1. Al<sub>7</sub>Au<sub>2</sub>Y<sub>3</sub> (space group R-3m): r2SCAN real relative permittivity (n² − k²) at 633 nm 0.38, optical dielectric constant (imaginary part, 633 nm) 28
2. Ti<sub>3</sub>HfCN<sub>3</sub> (space group Pm-3m): r2SCAN (remark: metallic, and in good metals electrons carry most of the heat) electronic thermal conductivity LσT at room temperature (Wiedemann–Franz) 42 W m-1 K-1, B/G ratio 1.41, speed of sound (longitudinal) 8.49 km/s, shear sound velocity 5.12 km/s, average sound velocity 5.66 km/s, T<sub>D</sub> 776 K, κ<sub>ph</sub>,min 2.2 W m-1 K-1
3. Sc<sub>7</sub>NiCl<sub>12</sub> (space group R-3): r2SCAN elastic constant C<sub>15</sub> -1.8 GPa
4. Ga2SbSe4 (space group P4/nnc): r²SCAN+rVV10 calculated rate of change of the minimum vertical gap with the natural logarithm of volume -0.37 eV, bulk modulus (K) 25.9 GPa
5. TcLaNa<sub>2</sub>N<sub>4</sub> (space group Pmn2<sub>1</sub>): r2SCAN electronic band gap at the r2SCAN level without SOC 2.32 eV
6. PtLaSr<sub>2</sub>Ba (space group P4/mmm): r2SCAN Sr quadrupolar coupling magnitude 74.5 MHz, highest pure quadrupole resonance frequency of strontium 12.4 MHz, lanthanum electric field gradient (V<sub>zz</sub>) -9.54 ×10²¹ V/m², lanthanum electric field gradient (EFG) asymmetry parameter 0.00, La quadrupolar coupling magnitude 47.5 MHz, highest pure quadrupole resonance frequency of lanthanum 10.2 MHz
7. Pt<sub>5</sub>Fe<sub>2</sub>Ge (space group Pbam): r2SCAN NN Pt–Ge separation 2.56 Å, NN Fe–Pt separation 2.66 Å
8. Rb<sub>2</sub>PH (space group Pnma): r²SCAN+rVV10 NN P–H separation 1.44 Å, NN Rb–H separation 2.93 Å
9. GaIr<sub>2</sub>Sc<sub>2</sub> (space group Immm): r2SCAN scandium electric field gradient (V<sub>zz</sub>) -3.70 ×10²¹ V/m², scandium electric field gradient (EFG) asymmetry parameter 0.01, Sc quadrupolar coupling magnitude 19.7 MHz, highest pure quadrupole resonance frequency of scandium 4.22 MHz, gallium electric field gradient (V<sub>zz</sub>) 16.4 ×10²¹ V/m², gallium electric field gradient (EFG) asymmetry parameter 0.60
10. SrMo2Si2C (space group P4/mmm): r2SCAN CIE L* 78, CIELAB a* -2, CIELAB yellow-blue coordinate b* 8, C* (CIELAB color) 8
11. GaZn<sub>6</sub>Au<sub>6</sub> (space group P6/mmm): r2SCAN σ<sub>abs</sub>/V for a small spherical nanoparticle in water at λ = 400–700 nm 12 μm²/μm³, σ<sub>abs</sub>/V for a small spherical nanoparticle in water at λ = 700–1350 nm 2.2 μm²/μm³
12. SrPd4In (space group F-43m): r2SCAN reflectance at 450 nm 64 %, reflectance at 550 nm 61 %, reflectance at 633 nm 63 %, reflectance at 650 nm 64 %